Computed values

At the RPBE on r2SCAN+rVV10 geometries level, a hexagonal wurtzite AlN(0001) slab between the Ti-terminated (111) surfaces of two TiN electrodes shorted together (8 cation planes thick, rock-salt TiN strained to fit the film, abrupt single-domain model, with 1/3 N removed for each outermost cation at its top interface, polarized away from the top interface) (remark: not checked against measurements; sensitive to spin in the reference capacitor) shows a change in electron barrier height at the top interface relative to the stoichiometric interface of -0.91 eV.